With GGA-PBEsol, we obtain for Si diffusion along the Σ11 symmetric tilt grain boundary of fcc Rh with boundary plane (113) and tilt axis [1-10] (remark: the same calculation in r2SCAN missed its lab check) an energy change on segregation from the lowest-energy site in bulk Rh (negative if energetically favourable) of -0.31 eV.